Q: What does SevenNet-0 (machine-learned potential) give for cubic ferroferric oxide (-2.4% biaxial strain in the (001) plane) (remark: not the ground state)?
A: The energy relative to the unstrained structure is 5.211 meV per atom and the average in-plane stress (tensile positive) is -3.215 GPa.

Q: What does PBEsol give for Ti6ZnSn (P-6m2) (-1% biaxial strain in the (11-20) plane)?
A: The energy relative to the unstrained structure is 2.379 meV per atom and the average in-plane stress (tensile positive) is -2.021 GPa.

Q: What does PET-MAD-S 1.6 (machine-learned potential) give for baddeleyite-type titanium dioxide (P21/c) (+3% biaxial strain in the (100) plane, other dimensions held)?
A: The energy relative to the unstrained structure is 7.563 meV per atom and the average in-plane stress (tensile positive) is 2.967 GPa.

Q: What does PBE give for antifluorite lithium oxide (+1.6% biaxial strain in the (111) plane, other dimensions held)?
A: The energy relative to the unstrained structure is 2.499 meV per atom and the average in-plane stress (tensile positive) is 2.902 GPa.

Task: estimate the revPBE result for HfO2 (P42/nmc) (+1.5% biaxial strain in the (110) plane).
Answer: energy relative to the unstrained structure 5.323 meV per atom and average in-plane stress (tensile positive) 5.012 GPa

Q: What does PBE give for BTO (Amm2) (+2.4% biaxial strain in the (100) plane)?
A: The energy relative to the unstrained structure is 4.417 meV per atom and the average in-plane stress (tensile positive) is 2.103 GPa.

Task: estimate the PBEsol result for a 2D form of tin diselenide (+3% biaxial strain in its plane).
Answer: energy relative to the unstrained structure 16.78 meV per atom and avg. in-plane σ2D (tension > 0) 2.095 N/m

Q: What does rev-vdW-DF2 give for ordered In0.5Ga0.5ClBr (C2/m) (-2% biaxial strain in the (100) plane)?
A: The energy relative to the unstrained structure is 3.882 meV per atom and the average in-plane stress (tensile positive) is -1.084 GPa.

Task: estimate the PBE result for ordered RuGe0.75Si0.25 (R3) (-1% biaxial strain in the (0001) plane).
Answer: energy relative to the unstrained structure 3.561 meV per atom and average in-plane stress (tensile positive) -3.935 GPa

Q: What does PET-OMat-S+D3(BJ) (machine-learned potential) give for hafnium tetrachloride (P2/c) (-1.5% biaxial strain in the (001) plane)?
A: The energy relative to the unstrained structure is 0.756 meV per atom and the average in-plane stress (tensile positive) is -0.316 GPa.

Task: estimate the PBE result for TiSi2O6 (C222) (+1% biaxial strain in the (001) plane).
Answer: energy relative to the unstrained structure 0.924 meV per atom and average in-plane stress (tensile positive) 1.103 GPa

Task: estimate the GFN1-xTB (tight binding) result for ordered W0.25Mo0.75S2 (Pmm2) (+2% biaxial strain in the (010) plane) (remark: doubtful: it relaxed to a cell whose proportions differ from the given one's by over 8%).
Answer: energy relative to the unstrained structure 8.447 meV per atom and average in-plane stress (tensile positive) 3.732 GPa

Task: estimate the GFN1-xTB (tight binding) result for ordered Sn0.25Si0.25Ge0.5 (P3m1) (-1.5% uniaxial strain along [1-100]).
Answer: energy relative to the unstrained structure 1.269 meV per atom and uniaxial stress (tension positive) -1.069 GPa

Task: estimate the PET-OMat-S (machine-learned potential) result for Tl2Cu2SnS4 (Ibam) (-1.2% biaxial strain in the (100) plane).
Answer: energy relative to the unstrained structure 0.647 meV per atom and average in-plane stress (tensile positive) -0.379 GPa

Q: What does PBE give for 4H-Cu (P63/mmc) (+1.5% uniaxial strain along [11-20], other dimensions held) (remark: doubtful: it includes the strain energy of another functional's geometry)?
A: The energy relative to the unstrained structure is -16.66 meV per atom.

Task: estimate the PET-MAD-S 1.6 (machine-learned potential) result for Sc6GaN7 (Immm) (+1% biaxial strain in the (100) plane, other dimensions held).
Answer: energy relative to the unstrained structure 3.443 meV per atom and average in-plane stress (tensile positive) 4.880 GPa

Task: estimate the PET-MAD-S 1.6 (machine-learned potential) result for GaAlNAs (Pmm2) (+5.4% shear strain between [001] and [100]).
Answer: energy relative to the unstrained structure 11.58 meV per atom and shear stress σs 4.282 GPa

Q: What does PBEsol give for ordered Mg0.375Zn0.625S0.875Se0.125 (P3m1) (+1% biaxial strain in the (11-20) plane)?
A: The energy relative to the unstrained structure is 1.332 meV per atom and the average in-plane stress (tensile positive) is 1.134 GPa.

Task: estimate the PET-OMat-S (machine-learned potential) result for RbKCa2F6 (Fm-3m) (+3% uniaxial strain along [001]).
Answer: energy relative to the unstrained structure 4.337 meV per atom and uniaxial stress (tension positive) 2.436 GPa

Q: What does PET-MAD-S 1.6 (machine-learned potential) give for ordered In0.25Ga0.5Al0.25P (Cm) (-1% biaxial strain in the (010) plane)?
A: The energy relative to the unstrained structure is 2.228 meV per atom and the average in-plane stress (tensile positive) is -1.649 GPa.

Q: What does MEAM (force field) give for PtNi3 (Cmmm) (+4.5% shear strain between [010] and [100])?
A: The energy relative to the unstrained structure is 7.429 meV per atom and the shear stress σs is 4.361 GPa.

Task: estimate the GFN1-xTB (tight binding) result for wurtzite InAs (P63mc) (+2.4% biaxial strain in the (11-20) plane).
Answer: energy relative to the unstrained structure 7.743 meV per atom and average in-plane stress (tensile positive) 1.886 GPa

Q: What does non-SCC DFTB+LJ (tight binding) give for a 2D form of carbon (+1% uniaxial strain in its plane, at right angles to a shortest lattice vector) (remark: doubtful: the k-mesh, or the interpolation on it, may be too coarse)?
A: The energy relative to the unstrained structure is 2.683 meV per atom and the σ2D (uniaxial, tensile positive) is 3.580 N/m.

Q: What does rev-vdW-DF2 give for AgPb4O4Cl (P4/n) (-0.75% biaxial strain in the (001) plane)?
A: The energy relative to the unstrained structure is 0.633 meV per atom and the average in-plane stress (tensile positive) is -0.438 GPa.